Computed values

compound  space group  case  method  average electron effective mass [m₀]
ilmenite-type CaSnO3  -  shear strain of +2.25% between the [0001] and [1-100] directions  r²SCAN  0.38
Na2CN2  C2/m  +2% biaxial strain in the (001) plane  GLLB-SC  0.70